Calculated properties

Crystal & Space group & System & Method & Remark & Result & expt. \\
\hline
NiSi & Pmmn & (100) surface, 7.4 Å film & PBEsol & - & work function 4.95 eV & NiSi (Pnma): work function 4.84 eV \\
tetragonal AlTa$_2$(001) surface & I4$_1$/amd & 19.4 Å thick film & HSE06 & doubtful: it includes the strain energy of another functional's geometry & surface energy 2.29 J/m2 & - \\
monoclinic AsCo$_4$P$_3$S$_4$ & Cm & - & r²SCAN & doubtful: the gap is so narrow that the bands may be inverted & hole mass (harmonic mean over directions) 0.393 m_e & - \\
orthorhombic O$_3$PtSr & Cmcm & - & PBEsol & - & shear modulus (Hill average) 73.17 GPa; Young's modulus (Hill average) 190.5 GPa; Poisson's ratio (Hill average) 0.302; longitudinal speed of sound in a polycrystal 5.368 km/s; transverse speed of sound in a polycrystal 2.859 km/s & - \\
BaThSb2 & R-3m & (11-20) surface, 9.2 Å film & r2SCAN+SOC & doubtful: it includes the strain energy of another functional's geometry & surface energy 0.82 J/m2 & - \\
Zr2RuGe2 & P4/mbm & neutral H interstitial, 30-atom cell, from the pure elements & r2SCAN-L & doubtful: it includes the strain energy of another functional's geometry & defect formation energy -0.66 eV & - \\
Rh2Pd & I4/mmm & (100) surface, 8.1 Å film & r²SCAN & - & mean distance to the nearest neighbour 2.591 Å; distance between the film's outermost nuclei 6.663 Å; shortest distance between two atoms 2.515 Å & - \\
NaBC & P63/mmc & Sr substituting for Na, 12.5% Sr & PBEsol & doubtful & net spin moment of the cell 0.333 μB; largest spin moment on one atom 0.043 μB & - \\
orthorhombic BeP$_2$Sr$_2$(100) surface & Cmc2$_1$ & 7.9 Å thick film & PET-OMAD-S (machine-learned potential) & - & surface energy 0.96 J/m2 & - \\
tetragonal F$_6$HoNaRb$_2$ & I4/m & Cs$_{Rb}$ center, 1 in every 6 substituted & PBEsol+SOC & doubtful & net spin moment of the cell 11.65 μB; largest spin moment on one atom 3.748 μB; largest orbital moment on one atom, in size 3.052 μB & - \\
monoclinic Pt$_2$S$_2$Se$_4$Zr & Cm & free-standing 2D crystal, layer count 1 & rVV10 & doubtful & electron affinity 5.00 eV & - \\
rhombohedral AlHf$_3$Ru$_4$ & R$\bar{3}$m & V$_{Ru}$ (q = 0) center (8-fold site), 32-atom supercell & r²SCAN & - & density of states within about 0.4 eV of the Fermi level 0.375 states/eV per atom & - \\